Task: estimate the r²SCAN+U+rVV10 shifted to the HSE06 gap result for Cs3RbCo2Br8 (P-3m1).
Answer: refractive index at 589 nm (across c) 1.69 and refractive index at 589 nm (along c) 1.74

Task: estimate the r²SCAN+U shifted to the HSE06 gap result for PuMn2Sr3O9 (C2/m).
Answer: refractive index at 589 nm (at 35° from a) 1.48, refractive index at 589 nm (at 36° from c) 2.39 and refractive index at 589 nm (along b) 2.61

Q: What does r²SCAN+rVV10 shifted to the HSE06 gap give for NbLi2CsS4 (I-42m)?
A: The refractive index at 589 nm (across c) is 2.32 and the refractive index at 589 nm (along c) is 2.39.

Task: estimate the r²SCAN+rVV10 shifted to the HSE06 gap result for RbP5 (Pmc21).
Answer: refractive index at 589 nm (along a) 3.12, refractive index at 589 nm (along b) 2.70 and refractive index at 589 nm (along c) 3.51

Q: What does r²SCAN shifted to the HSE06 gap give for Na3AgC2O6 (C2/m)?
A: The refractive index at 589 nm (at 42° from c) is 1.53, the refractive index at 589 nm (at 25° from a) is 1.68 and the refractive index at 589 nm (along b) is 1.71.

Q: What does r²SCAN shifted to the HSE06 gap give for Tc3K2Se6 (C2/c)?
A: The refractive index at 589 nm (perpendicular to the bc plane) is 3.60, the refractive index at 589 nm (along b) is 4.03 and the refractive index at 589 nm (along c) is 4.10.

Task: estimate the r²SCAN+U shifted to the HSE06 gap result for CsMo2O11P2 (P21/c).
Answer: refractive index at 589 nm (at 21° from c) 1.87, refractive index at 589 nm (along b) 1.89 and refractive index at 589 nm (at 35° from a) 1.96

Q: What does r²SCAN+rVV10 shifted to the HSE06 gap give for NH7ZnP2O8 (P21/c)?
A: The refractive index at 589 nm (at 3° from c) is 1.54, the refractive index at 589 nm (along b) is 1.55 and the refractive index at 589 nm (nearly perpendicular to the bc plane) is 1.57.

In experiments on K2S2O6 (P321), the refractive index is 1.456 (trigonal 32, in the basal plane) and the refractive index is 1.5153 (single crystal, at 589 nm, along c).
Task: estimate the r²SCAN shifted to the HSE06 gap result for K2S2O6 (P321).
Answer: refractive index at 589 nm (across c) 1.56 and refractive index at 589 nm (along c) 1.57

Task: estimate the r²SCAN+U shifted to the HSE06 gap result for V4OF11 (P1).
Answer: refractive index at 589 nm (at 42° from c) 1.69, refractive index at 589 nm (at 57° from a) 1.70 and refractive index at 589 nm (at 43° from b) 2.04

Q: What does r²SCAN+rVV10 shifted to the HSE06 gap give for Cs2NaTlSb2 (Ibam)?
A: The refractive index at 589 nm (along a) is 2.88, the refractive index at 589 nm (along b) is 3.17 and the refractive index at 589 nm (along c) is 4.90.

Task: estimate the r²SCAN+U+rVV10 shifted to the HSE06 gap result for IrNiTlCl6 (P312).
Answer: refractive index at 589 nm (across c) 2.04 and refractive index at 589 nm (along c) 2.05

Task: estimate the r²SCAN+rVV10 shifted to the HSE06 gap result for SnCdCs2Te4 (I-42m).
Answer: refractive index at 589 nm (across c) 2.77 and refractive index at 589 nm (along c) 3.11

Q: What does r²SCAN shifted to the HSE06 gap give for PuCaO2I (P21/m)?
A: The refractive index at 589 nm (at 38° from a) is 1.97, the refractive index at 589 nm (at 24° from c) is 2.01 and the refractive index at 589 nm (along b) is 2.07.

Task: estimate the r²SCAN+rVV10 shifted to the HSE06 gap result for AgLiRbBr3 (P21/m).
Answer: refractive index at 589 nm (at 42° from a) 1.82, refractive index at 589 nm (at 22° from c) 1.84 and refractive index at 589 nm (along b) 1.85

Q: What does r²SCAN shifted to the HSE06 gap give for SrGdO(BO3) (Pnma)?
A: The refractive index at 589 nm (along a) is 1.79, the refractive index at 589 nm (along b) is 1.78 and the refractive index at 589 nm (along c) is 1.80.